Computed values

| crystal | space group | theory | computed bandgap [eV] |
|---|---|---|---|
| Cs2O2 | Immm, No. 71 | HSE06 hybrid DFT | 3.2 |